Compound & System & Theory & Remark & Result \\
\hline
Ge(111), with one H on each top Ge atom & etch step (*Ge)3GeH + F2(g) → (*Ge)2GeHF + *GeF (F2 breaking the Ge-Ge back bond), 1.25 nm² cell & HSE06-D3(BJ)//r2SCAN+rVV10 & its k-points omit Γ, so the gap may be too wide & calculated gap between the highest occupied and lowest unoccupied levels of the thin slab before reaction, including surface states 1.82 eV; vacuum-aligned HOMO level of the starting slab -4.86 eV; energy of the lowest unoccupied state of the initial slab, referenced to vacuum -3.04 eV; calculated thin-slab band gap including surface states after the reaction step and removal of any gaseous product 1.94 eV; E_HOMO − E_vac of the slab (after the step, any gaseous product desorbed) -5.10 eV; slab LUMO energy vs. vacuum after reaction, with any gas-phase product removed -3.16 eV \\
α-cristobalite SiO2(101) surface with 4.9 single silanol groups/nm² & reaction O-H* + Ti(OMe)4 → O-Ti(OMe)3* + MeOH (first ligand exchange), in-plane supercell area of 1.63 nm² & HSE06-D3(BJ)//r2SCAN+rVV10 & - & calculated gap between the highest occupied and lowest unoccupied levels of the unreacted thin slab (surface states included) 7.75 eV; vacuum-referenced highest occupied level of the unreacted slab -9.20 eV; E_LUMO of the slab vs. vacuum (before the step) -1.44 eV; calculated energy gap of the thin slab including surface states at the reaction's saddle point 5.59 eV; calculated thin-slab band gap including surface states after the reaction and removal of any gaseous product 5.82 eV; E_HOMO − E_vac of the slab after the reaction step with any gaseous product removed -7.67 eV \\
a-Si3N4 with 4.3 NH2/nm² and 4.3 NH/nm² & etch step (*N)Si(OH)3 + H2O(g) + H2O(g) → *NH + H2O(g) + Si(OH)4(g) (H2O breaking the last Si-N back bond, with a second H2O as the proton's relay; once the site has reacted with 2 H2O), at the silicon atom originally bound to oxygen at 1.63, 1.64 and 1.64 Å and to nitrogen at 1.71 Å, with the 1.71 Å bond being cleaved, 1.16 nm² slab model & HSE06-D3(BJ)//r2SCAN+rVV10 & one patch of a glass that a learned potential made; one site of one small amorphous model; the surface is metastable, as it has a lower form & calculated gap between the highest occupied and lowest unoccupied levels of the thin slab before reaction, including surface states 4.67 eV; vacuum-aligned HOMO level of the starting slab -5.70 eV; energy of the lowest unoccupied state of the initial slab, referenced to vacuum -1.03 eV; calculated E_gap (thin slab, incl. surface states, TS) 4.86 eV \\
Si(100)-(2×1), with one H on each dimer atom & reaction Si-H* + Ge(OEt)4 → Si-Ge(OEt)3* + EtOH (ligand exchange on a hydrogen-ended surface), 1.18 nm² cell & r2SCAN+rVV10 & its k-points omit Γ, so the gap may be too wide & calculated gap between the highest occupied and lowest unoccupied levels of the unreacted thin slab (surface states included) 1.69 eV; calculated thin-slab band gap including surface states after the reaction and removal of any gaseous product 1.70 eV \\
clean GaAs(110) surface & etch step *AsH2 + *AsH → *As + AsH3(g) (AsH3 forming from AsH2 and a neighbouring AsH; once the site has reacted with 3 HCl), simulation cell of 1.35 nm² & HSE06-D3(BJ)//r2SCAN+rVV10 & its k-points omit Γ, so the gap may be too wide; the initial surface may have a lower form & calculated gap between the highest occupied and lowest unoccupied levels of the thin slab before reaction, including surface states 2.07 eV; vacuum-aligned HOMO level of the starting slab -6.28 eV; energy of the lowest unoccupied state of the initial slab, referenced to vacuum -4.21 eV \\
Al2O3 (amorphous, clean surface) & etch step CH2F2(g) → CH2F (on 1 Al and 1 O) + F (on 1 Al) (CH2F2 breaking its C-F bond), simulation cell of 1.11 nm² & HSE06-D3(BJ)//r2SCAN+rVV10 & one patch of a glass that a learned potential made & calculated gap between the highest occupied and lowest unoccupied levels of the thin slab before reaction, including surface states 5.36 eV; vacuum-aligned HOMO level of the starting slab -8.05 eV; energy of the lowest unoccupied state of the initial slab, referenced to vacuum -2.69 eV; calculated E_gap (thin slab, incl. surface states, TS) 3.60 eV; calculated Eg of the thin slab with adsorbed products, surface states included 5.49 eV \\